{"compound": "LiAg2Cd", "system": "(110) film, about 9 Å thick, with Pb for the outermost Cd", "method": "PBEsol", "average nearest-neighbor distance ⟨dNN⟩ [Å]": 2.762, "thickness between the outermost atoms [Å]": 7.870, "distance from a substituent to the closest unsubstituted atom of the slab [Å]": 2.970}
{"compound": "Ni3Si", "space_group": "Pm-3m", "system": "(111) surface, 6.0 Å film", "method": "RPBE", "density of electronic states g(E) within roughly 0.2 eV on either side of the Fermi level [states/eV per atom]": 1.028}
{"compound": "α-Al2O3", "space_group": "R-3c", "method": "PBEsol+D3(BJ)", "computed lowest direct band-gap energy E_dir [eV]": 5.762, "experimental value": "band gap 8.86 eV (sapphire, perpendicular orientation)"}
{"compound": "PtPdNi2Si2", "space_group": "P3m1", "system": "(11-20) surface, 3.9 Å film", "method": "r2SCAN", "WF [eV]": 4.62}
{"compound": "Ga7As3PSb3", "space_group": "P1", "method": "PET-OMAD-S (machine-learned potential)", "V/N [Å³/atom]": 24.6}
{"compound": "cubic Te5S3", "space_group": "Pm-3m", "method": "optB88-vdW", "V/N [Å³/atom]": 27.6}
{"compound": "triclinic Hf2Sn2TeS3Se4", "space_group": "P1", "method": "PBE", "formation energy per atom [eV atom⁻¹]": -0.63}
{"compound": "monoclinic SnSi4", "space_group": "C2/m", "system": "P substituting for Si (site 4 of 4), 1 in 24", "method": "PBE", "remark": "doubtful", "computed gap between the highest occupied and lowest unoccupied levels [eV]": 0.000}